{"formula": "AuAl", "sg": "P21/m", "case": "V_Al, mult. 2, site sym. m, lowest such form obtained, beta = 92°", "xc": "PBEsol + dilute-defect thermodynamics", "remark": "the same calculation in r2SCAN missed its lab check on diffusion in compounds", "apparent activation energy of defect formation at 300 °C in the perfectly stoichiometric compound [eV]": 0.91, "apparent defect formation energy at 300 °C, 0.2 at.% excess Al [eV]": 1.39, "apparent defect formation energy at 300 °C, 0.2 at.% excess Au [eV]": 0.43}